When N2O* → N2* + O* on Ir(111) precovered with 7.8 Cl/nm² (A = 1.03 nm²) is calculated with optB88-vdW//rev-vdW-DF2 (remark: the same calculation in rev-vdW-DF2 missed its lab check on clean surfaces' barriers; the layer rearranges into a higher form than its reference, and a lower one may exist; the search may have missed a lower arrangement of the layer), the activation barrier from the adsorbed reactant is 0.40 eV, the reverse activation barrier from the separately adsorbed products is 1.89 eV and the energy of the transition state relative to the gas-phase reactant is 0.17 eV.
When CH3CH2OH* → CH2CH2OH* + H* on Rh(111) precovered with 9.9 F/nm² (A = 1.01 nm²) is calculated with rev-vdW-DF2 (remark: this method missed its lab check on clean surfaces' barriers), the activation barrier from the adsorbed reactant is 0.85 eV, the reverse activation barrier from the separately adsorbed products is 0.32 eV and the energy of the transition state less that on the clean surface, both relative to the gas is -0.71 eV.